Simulation summary

formula; space group; system; functional; remark; result
the gas-phase ligand exchange ScCl3 + BBr3 → ScBrCl2 + BBr2Cl; -; -; r²SCAN-D4//ωB97X-D3(BJ); not checked against measurements; H(products) − H(reactants) at 298 K -12.1 kJ/mol
N2H4 adsorbed on the hydroxylated (0001) surface of wurtzite ZnO with 5.6 bridging OH per nm²; -; intact molecule, surface coverage 0.92 nm^-2; r²SCAN+rVV10; "not checked against measurements; the slab has an unscreened polarization field; a bond of the surface opens"; adsorption energy (negative if bound) -1.68 eV
reaction AlH3(N(CH3)3)* → AlH2(N(CH3)3)* + H* on Al/Rh-terminated RhAl(110) precovered with 11.9 F per nm²; -; A = 1.01 nm²; rev-vdW-DF2; "this method missed its lab check on clean surfaces' barriers; the surface itself rearranges; the layer rearranges into a lower form than its reference; an adsorbed state may be short-lived; it may split as it lands; the layer has a lower arrangement that the search missed; the saddle has no imaginary mode on a rigid slab; counts from the reactant's rearranged layer; may include a further rebuilding of the surface; the saddle is mainly another motion than the bond's breaking"; activation energy (Ea) relative to the adsorbed reactant state 0.19 eV
rutile (TiO2); -; Tc_Ti defect, charge +2, spin 1/2, about C2 symmetry, nucleus: Ti with 6 O at 1.93 to 2.07 Å, 3.63 Å from the atom with the most spin, mean of 4 alike; r²SCAN on HSE06 geometries; not checked against measurements; ⁴⁷Ti QCC -21.8 MHz
reaction HCHO* → HCO* + H* on Ru(0001) precovered with 1.3 hfac per nm²; -; 1.59 nm² cell, hfac: hexafluoroacetylacetonate; optB88-vdW//rev-vdW-DF2; not checked against measurements; ΔE_rxn (species adsorbed separately) -0.32 eV
In2O3 in the amorphous state; -; O atom (bonded to 3 In at 2.14 to 2.17 Å), melt-quench model no. 5, without defects; r²SCAN with semicore states; "such values missed their lab check; a learned potential made the glass; the sign means little, as η is near 1"; ¹⁷O QCC (C_Q) 4.79 MHz
4H-SiC; -; vanadium-on-Si substitution neighboring a S-on-C substitution, 4H polytype, charge +1, spin 1, on the quasi-cubic site of C and the quasi-cubic site of Si, about C3v symmetry, nucleus: S with 3 Si at 2.18 Å and 1 V at 2.31 Å, part of the defect, 2.31 Å from the atom with the most spin; HSE06 hybrid DFT; -; "quadrupole coupling constant (QCC) eQV_zz/h for sulfur-33 7.49 MHz; quadrupolar asymmetry parameter ηQ 0.00; Voronoi spin population of the atom 0.031 electrons; atomic s spin population ρs (PAW sphere) -0.004 electrons; spin-up minus spin-down p occupation in the atom's PAW sphere -0.018 electrons; integrated d spin density inside the atomic PAW sphere 0.017 electrons"
adsorbate-free m-ZrO2(-111); -; "etch step *ZrBr + HBr(g) → *ZrBr-Br + H (on 1 O), where Br is shared with Zr (HBr splitting its H-Br bond; once the site has reacted with 1 HBr), cell area 1.33 nm²"; ωB97M-V//r²SCAN+rVV10; "not checked against measurements; other bonds change too; the product isn't quite the equation's"; ΔE_rxn (separated reactants → product) -1.17 eV
amorphous SiO2 with 4.1 F per nm²; -; "surface O atom (bonded to 2 Si, and to Hf of the adsorbate; 2.0 Å below the adsorbate-free surface's top heavy atom; one of 2 alike) beside intact adsorbed HfF4, coverage 0.69 per nm²"; r²SCAN ΔSCF on r²SCAN+rVV10 geometries; "its lab check passed, but had no case like this; one small patch, and a learned potential made the glass; the surface is metastable, as it has a lower form"; "O 1s core-level binding energy (CLBE, from the surface's pre-adsorption vacuum level, aligned to one measured peak) 539.20 eV; O 1s binding energy shift relative to the substrate peak 0.40 eV; O 1s initial-state shift vs. the substrate line 0.57 eV; relaxation contribution to the O 1s chemical shift with respect to the substrate peak -0.17 eV"
non-crystalline In–Ga–Zn oxide with [In]:[Ga]:[Zn] = 2:3:1; -; "Zn atom (bonded to 4 O; 2.80 Å from the defect) at an O vacancy holding two H (charge +2; as one H on metal and a hydroxyl; the missing O was bonded to 1 In, 2 Ga and 1 Zn; nearest metals Ga at 1.8 Å, Ga at 2.3 Å, In at 2.4 Å, Zn at 2.8 Å and Ga at 3.4 Å)"; r2SCAN meta-GGA; "not checked against measurements; a learned potential made the glass; without the cell's charged background, about 0.2 eV higher per unit of positive charge; with the core hole its sign may differ"; "Zn 1s binding energy shift in the initial-state approximation, relative to the Zn mean in the pristine film 0.33 eV; initial-state Zn 1s core-level binding energy shift relative to the same atom in the defect-free structure 0.31 eV"
the reaction CHC* → CH* + C* on Al-terminated Ni2Al3(10-11); -; -; harmonic transition-state theory on optB88-vdW//rev-vdW-DF2; the same calculation in rev-vdW-DF2 missed its lab check on barriers; "log10 k_fwd (s⁻¹) at 200 °C -1.7; log10 k_fwd (s⁻¹) at 300 °C 0.8; log10 k_fwd (s⁻¹) at 400 °C 2.7; log10 of the backward rate constant in site⁻¹ s⁻¹ at 300 °C and unit coverages -13.0"
reaction HCl* → Cl* + H* on Ru/Si-terminated CsCl-type RuSi(110) precovered with 6.2 P per nm²; -; A = 0.97 nm²; optB88-vdW//rev-vdW-DF2; "the same calculation in rev-vdW-DF2 missed its lab check on clean surfaces' barriers; the surface itself rearranges"; ETS − E(separately adsorbed products) 0.83 eV
In_Hf point defect close to the interface of amorphous HfO2 on amorphous InGaZnO4; -; 5.7 Å deep in the a-HfO2 layer measured from interface 1, bonded to 7 O; TASK; "one site in one model; shallow levels aren't counted"; "equilibrium trap charge state with EF at Ev of a-InGaZnO4 1 e; stable charge q with the Fermi energy at the amorphous InGaZnO4 conduction-band edge -1 e"
clean (-111) face of HfO2 in the monoclinic phase; -; Cl atom (bonded to Cl, and to Hf of the surface) of intact adsorbed Cl2, adsorption density 0.76 nm⁻²; HSE06 ΔSCF on r²SCAN+rVV10 geometries; "its lab check passed, but had no case like this; at best metastable, as a reacted form is lower; less sure, as electrons probably drifted into a level that the hole pulls down"; Cl 2p3/2 core-level binding energy (CLBE, from the surface's pre-adsorption vacuum level, aligned to one measured peak) 206.71 eV
SiHCl3* dissociation to SiHCl2* + Cl* over Cl-precovered (8.0 nm⁻²), Si-terminated tetragonal WSi2(112); -; A = 1.24 nm²; rev-vdW-DF2; "the layer has a lower arrangement that the search missed; the surface itself rearranges; counts from the reactant's rearranged layer; the top may be too high, as its layer is in a higher form than the reactant's; may include a further rebuilding of the surface"; "Cl-Si bond length in the transition state (breaking bond) 2.28 Å; imaginary frequency of the transition state (magnitude, rigid slab) 160 cm⁻¹; net atomic Bader charges summed over the adsorbate in the transition state -0.17 e; ZPE correction to Ea,fwd -0.03 eV"
rock-salt MgO; -; v_Mg–Al_Mg, charge 0, spin 1/2, about Cs symmetry, nucleus: Mg with 6 O at 2.00 to 2.22 Å, 2.22 Å from the atom with the most spin; DD-PBE0 on HSE06 geometries; "HSE06, which gave the structure, may spread the hole too far; its structure isn't quite that of the measured centre"; "e²qQ/h for ²⁵Mg 6.51 MHz; Voronoi spin population of the atom 0.011 electrons"
p(2×2) asymmetric-dimer phase of clean Si0.5Ge0.5(100); -; "Cl atom (in Cl3Si; bonded to Si; one of 3 alike) of reacted SiCl4 (split into Cl3Si (on Ge) and Cl (on Si)), adsorption density 0.82 nm⁻²"; r²SCAN ΔSCF on r²SCAN+rVV10 geometries; "not checked against measurements; one random arrangement of the alloy; other products may be lower"; "ΔBE(Cl 2p3/2) vs. Cl bonded to Si in SiCl4(g) -1.98 eV; Cl 2p3/2 CLS in the initial-state approximation, relative to Cl bonded to Si in isolated SiCl4 molecules -0.19 eV; final-state effect on the Cl 2p3/2 core-electron binding energy shift from Cl bonded to Si in gaseous SiCl4 -1.79 eV"
the reaction HCl* → Cl* + H* on Si-terminated NbSi2(10-12) precovered with 9.1 Cl per nm²; -; 1.53 nm² cell; harmonic transition-state theory on RPBE//rev-vdW-DF2; "the surface itself rearranges; the layer rearranges into a lower form than its reference; the layer has a lower arrangement that the search missed; counts from the reactant's rearranged layer; the search may have missed a lower arrangement of the layer; may include a further rebuilding of the surface"; "log10 k_fwd (s⁻¹) at 200 °C -3.5; log10 k_fwd (s⁻¹) at 300 °C -1.0; log10 k_fwd (s⁻¹) at 400 °C 0.7"
amorphous In-Ga oxide (In:Ga = 1:1); -; O atom (neighbours In at 2.04 Å (which has 5 O), In at 2.10 Å (6 O), In at 2.11 Å (6 O)), defect-free, quenched sample 5; r2SCAN meta-GGA; "not checked against measurements; a learned potential made the glass"; O 1s binding energy shift in the initial-state approximation, relative to the O mean in the pristine film -1.20 eV
HfZrO4; Pc; Ga on Hf's site next to Si on Hf's site, polar orthorhombic phase, Hf and Zr in alternate (001) planes, charge 0, spin 1/2, about C1 symmetry, nucleus: Hf with 7 O at 2.10 to 2.27 Å, 3.61 Å from the atom with the most spin; r²SCAN on HSE06 geometries; a lower, rearranged state exists; Voronoi spin population of the atom 0.000 electrons
non-crystalline In–Ga–Zn oxide with [In]:[Ga]:[Zn] = 2:1:3; -; "In atom (bonded to 5 O; 3.50 Å from the defect) at an O vacancy holding one H (charge -1; as H on metal; the missing O was bonded to 2 In and 2 Zn; nearest metals Zn at 1.7 Å, In at 1.8 Å, Zn at 2.0 Å, In at 2.4 Å and In at 3.5 Å)"; r2SCAN meta-GGA; "not checked against measurements; a learned potential made the glass; it may ionize in a larger cell; metals trap two of the electrons, and in HSE06 such forms are almost never as stable as charge +1; without the cell's charged background, about 0.2 eV higher per unit of positive charge; with the core hole its sign may differ"; "In 1s binding energy shift in the initial-state approximation, relative to the In mean in the pristine film 0.29 eV; initial-state In 1s core-level binding energy shift relative to the same atom in the defect-free structure -0.02 eV"
Hf2Si2O5N2 in the amorphous state; -; reaction Hf-N + H2 → Hf-H + H-N of one molecule with one Hf-N bond, one site chosen for a low TS energy: bond length 2.05 Å, Hf under attack bound to 4 O and 1 N, departing N bound to 1 Si and 2 Hf at 99° and 122° from the bond; r²SCAN on r²SCAN+rVV10 geometries; "the same calculation in r2SCAN+rVV10 missed its lab check on reaction energies; a learned potential made the glass; other bonds change too; the search is unsure in glasses with a metal; the attacked bond doesn't fully break"; energy of the product minus that of the free molecule plus the empty glass 0.14 eV
N-precovered Ir(111) (3.9 N per nm²) with adsorbed IrF; -; A = 1.03 nm²; rev-vdW-DF2; -; "total net Bader charge summed over the adsorbate atoms -0.08 e; change in work function due to adsorption 0.37 eV; highest harmonic wavenumber of the adsorbate 626 cm⁻¹"
monocation [Au(CH3N5)(OH)2(H2O)]⁺ in water solution; -; "square planar, singlet, ligand bound by 1 ring N, protonated at ring N; ligand, in any protonation state: 5-aminotetrazolate"; ωB97M-V/SMD//B3LYP-D4 with no outer waters; -; "Au–N(ring) WBI 0.36; minimum gold–hydroxide Wiberg bond index 0.52; largest Au–O(hydroxo) Wiberg bond index 0.57; WBI(Au–OH₂) 0.27"